DFT results

With revPBE0, we obtain for Sc₅Ga₃N₇P (space group P3m1) a theoretical smallest direct gap of 1.370 eV.
With HLE16, we obtain for K2HgSiSe4 (space group I-42m) a hole mass (harmonic mean over directions) of 1.835 m_e.
With HSE, we obtain for In3Al2P5 (space group P4/mmm) (remark: doubtful: it includes the strain energy of another functional's geometry) a formation energy of 0.07 eV per atom.
Calculations on Bi₂Sc₆SbTe₃ (space group C2/m) (biaxially strained by -1.5% in the (001) plane) with GGA-PBEsol yield a volume of 24.7 Å³ per atom.
Calculations on Ni₃As₂O₈ (space group P-1) with r²SCAN+rVV10 (remark: doubtful: it includes the strain energy of another functional's geometry) yield a formation energy of -1.25 eV per atom. In the lab, Ni3As2O8 (phase not stated) shows a formation enthalpy of -1849.3 kJ/mol (298.15 K).
Calculations on Pd₅V₄Nb (space group P4/mmm) with BEEF-vdW yield a density of states within about 0.2 eV of the Fermi level of 1.081 states/eV per atom.
Calculations on W₈Ta₂Hf (space group C2/m) (+1.5% axial strain in the [001] direction) with PET-OMat-S (machine-learned potential) yield an energy relative to the unstrained cell of 2.945 meV/atom and a uniaxial stress, positive in tension of 3.683 GPa.
With GGA-PBEsol, we obtain for Pd₄LaCa₃ (space group P4/mmm) a lowest optical phonon at the zone centre (negative if imaginary) of 44.02 cm⁻¹.
With HSE, we obtain for Mg₃BeSeTe₃ (space group Amm2) a theoretical band gap of 2.93 eV.
With DFT-LDA, we obtain for Co₇W (space group Fm-3m) a volume of 10.5 Å³ per atom.
With RPA@r²SCAN, we obtain for lanthanum hexaboride (space group Pm-3m) a formation energy of -0.55 eV per atom. Measurements on LaB6 (Pm-3m) find a formation enthalpy of -400.4 kJ/mol (298 K, solution calorimetry in Pt).
Calculations on CrTa₄C₄ (space group I4/m) with MACE-MPA-0 (machine-learned potential) yield a shear modulus (Hill average) of 151.7 GPa, a Young's modulus (Hill average) of 380.1 GPa, an elastic constant C11 of 389.3 GPa, an elastic constant C12 of 164.9 GPa, an elastic constant C13 of 148.1 GPa and an elastic constant C33 of 654.9 GPa.
With r²SCAN+D3(BJ), we obtain for Mo3SSe5 (space group Cm) a formation energy of -0.80 eV per atom.
With BEEF-vdW, we obtain for eta-Ni₃Ti a theoretical band gap of 0.00 eV.
Calculations on ordered Sr₀.₅Ca₀.₅CuO₂ (space group I4/mmm) with r²SCAN yield a lattice constant a of 5.492 Å, a lattice constant c of 6.642 Å, a density of 5.286 g/cm³ and a mean distance to the nearest neighbour of 2.095 Å.
Calculations on GeI₃ (space group R-3) (at 2 gigapascals) with r²SCAN+D3(BJ) yield a volume of 36.8 Å³ per atom.